r2SCAN meta-GGA predicts that Pd2Se3 (space group R-3c, no. 167) has a shear modulus of 24.9 GPa, an elastic modulus (E) of 69.1 GPa, a Poisson's coefficient ν of 0.39, a mass per unit volume of 7.31 g cm⁻³, an incompressibility K of 99.6 GPa and an A^U of 0.24.
r2SCAN meta-GGA gives NiGeP3 (space group Cc, no. 9) a shear modulus of 66.2 GPa, an elastic modulus (E) of 166 GPa, a Poisson's coefficient ν of 0.25, a mass per unit volume of 4.66 g cm⁻³, an incompressibility K of 111 GPa and an A^U of 0.13.
r2SCAN meta-GGA gives HfTi3P4 (space group P3m1, no. 156) a shear modulus of 95.8 GPa, an elastic modulus (E) of 236 GPa, a Poisson's coefficient ν of 0.23, a mass per unit volume of 5.74 g cm⁻³, an incompressibility K of 145 GPa and an A^U of 0.48.
r2SCAN meta-GGA gives Pr2O2(CN2) (space group P-3m1, no. 164) a shear modulus of 22.1 GPa, an elastic modulus (E) of 62.3 GPa, a Poisson's coefficient ν of 0.41, a mass per unit volume of 5.19 g cm⁻³, an incompressibility K of 112 GPa and an A^U of 6.5.